Simulation summary

Co3 Ir3 Ti2 (R$\bar{3}$m); PBEsol+DMFT; maximum long-time d-shell magnetic moment in the paramagnetic phase: 0.389 μ_B; maximum short-time (τ = 0) d-shell moment: 1.583 μ_B; quasiparticle mass renormalization: 1.440
Fe1 Pt3 (P4/mmm); PBEsol+DMFT; maximum long-time d-shell magnetic moment in the paramagnetic phase: 2.914 μ_B; maximum short-time (τ = 0) d-shell moment: 3.054 μ_B
Co3 Mo1 Ni4 (I4/mmm); PBEsol+DMFT; maximum long-time d-shell magnetic moment in the paramagnetic phase: 1.151 μ_B; maximum short-time (τ = 0) d-shell moment: 1.778 μ_B; quasiparticle mass renormalization: 2.583
FeCo4Ni7 (P-1); PBEsol+DMFT; maximum long-time d-shell magnetic moment in the paramagnetic phase: 2.461 μ_B; maximum short-time (τ = 0) d-shell moment: 2.714 μ_B
Al2 Co3 Cu2 (11$\bar{2}$0) (R3m), 3.9 Å film; PBEsol+DMFT; maximum long-time d-shell magnetic moment in the paramagnetic phase: 1.477 μ_B; maximum short-time (τ = 0) d-shell moment: 1.820 μ_B; quasiparticle mass renormalization: 4.130
Ag2 Fe1 Pd9 (P4/mmm); PBEsol+DMFT; maximum long-time d-shell magnetic moment in the paramagnetic phase: 3.142 μ_B; maximum short-time (τ = 0) d-shell moment: 3.238 μ_B
In1 Ni3 S2 Sn1 (R$\bar{3}$m); PBEsol+DMFT; maximum long-time d-shell magnetic moment in the paramagnetic phase: 0.051 μ_B; maximum short-time (τ = 0) d-shell moment: 0.982 μ_B
CsVMo2O8 (P-3), W substituting for Mo, 1 in 6; PBEsol+DMFT; maximum long-time d-shell magnetic moment in the paramagnetic phase: 1.871 μ_B; maximum short-time (τ = 0) d-shell moment: 2.124 μ_B
Ge1 Mn8 Os2 Si1 (C2/m); PBEsol+DMFT; maximum long-time d-shell magnetic moment in the paramagnetic phase: 3.127 μ_B; maximum short-time (τ = 0) d-shell moment: 3.398 μ_B
Si1 V3 (Fm$\bar{3}$m); PBEsol+DMFT; maximum long-time d-shell magnetic moment in the paramagnetic phase: 0.407 μ_B; maximum short-time (τ = 0) d-shell moment: 1.923 μ_B; quasiparticle mass renormalization: 1.381
Se6 Ti1 V2 (C2/m), freestanding sheet, 2 layers; PBEsol+DMFT; maximum long-time d-shell magnetic moment in the paramagnetic phase: 0.841 μ_B; maximum short-time (τ = 0) d-shell moment: 1.981 μ_B; quasiparticle mass renormalization: 1.774
Ni2CuSb (Fm-3m), neutral Ni vacancy, 32-atom cell; PBEsol+DMFT; maximum long-time d-shell magnetic moment in the paramagnetic phase: 0.058 μ_B; maximum short-time (τ = 0) d-shell moment: 0.935 μ_B
Al1 Nb1 Ti1 W1 (110) (F$\bar{4}$3m), 4.5 Å film; PBEsol+DMFT; maximum long-time d-shell magnetic moment in the paramagnetic phase: 0.215 μ_B; maximum short-time (τ = 0) d-shell moment: 1.759 μ_B; quasiparticle mass renormalization: 1.134
Ca2 Co1 O6 Te1 (P2$_{1}$/c); PBEsol+DMFT; maximum long-time d-shell magnetic moment in the paramagnetic phase: 2.845 μ_B; maximum short-time (τ = 0) d-shell moment: 2.875 μ_B
Pt1 S2 Se2 Ti1 (Pm), neutral V$_\text{Pt}$, 24-atom cell; PBEsol+DMFT; maximum long-time d-shell magnetic moment in the paramagnetic phase: 0.037 μ_B; maximum short-time (τ = 0) d-shell moment: 1.480 μ_B
Co3 Ge1 Mn2 (P$\bar{3}$m1), Al$_\text{Ge}$, 1 in 6; PBEsol+DMFT; maximum long-time d-shell magnetic moment in the paramagnetic phase: 3.325 μ_B; maximum short-time (τ = 0) d-shell moment: 3.530 μ_B
Cl3 Cu1 Rb1 (I4/mcm); PBEsol+DMFT; maximum long-time d-shell magnetic moment in the paramagnetic phase: 0.029 μ_B; maximum short-time (τ = 0) d-shell moment: 0.489 μ_B; quasiparticle mass renormalization: 1.021
Al1 Fe3 (Fm$\bar{3}$m), Be$_\text{Fe}$ (next to 4 Al and 4 Fe), 1 in 24; PBEsol+DMFT; maximum long-time d-shell magnetic moment in the paramagnetic phase: 2.195 μ_B; maximum short-time (τ = 0) d-shell moment: 2.527 μ_B
Hf3 N6 V1 Zr2 (P4mm), neutral v$_\text{N}$ (site 4 of 6), 48-atom cell; PBEsol+DMFT (remark: not the ground state); maximum long-time d-shell magnetic moment in the paramagnetic phase: 2.376 μ_B; maximum short-time (τ = 0) d-shell moment: 2.716 μ_B
LaScFe2O6 (R3); PBEsol+DMFT; maximum long-time d-shell magnetic moment in the paramagnetic phase: 4.673 μ_B; maximum short-time (τ = 0) d-shell moment: 4.703 μ_B
Sc3FeC4 (Immm), (100) surface, 5.0 Å film; PBEsol+DMFT; maximum long-time d-shell magnetic moment in the paramagnetic phase: 1.544 μ_B; maximum short-time (τ = 0) d-shell moment: 2.186 μ_B; quasiparticle mass renormalization: 2.150
I3 Mn1 Rb1 (P$\bar{1}$); PBEsol+DMFT; maximum long-time d-shell magnetic moment in the paramagnetic phase: 4.815 μ_B; maximum short-time (τ = 0) d-shell moment: 4.833 μ_B
RhNiP (P31m), S substituting for P (3-fold site), 1 in 9; PBEsol+DMFT; maximum long-time d-shell magnetic moment in the paramagnetic phase: 0.040 μ_B; maximum short-time (τ = 0) d-shell moment: 1.192 μ_B
SrCr2As2 (I4/mmm), neutral Cr interstitial, 25-atom cell; PBEsol+DMFT (remark: not the ground state); maximum long-time d-shell magnetic moment in the paramagnetic phase: 3.270 μ_B; maximum short-time (τ = 0) d-shell moment: 3.584 μ_B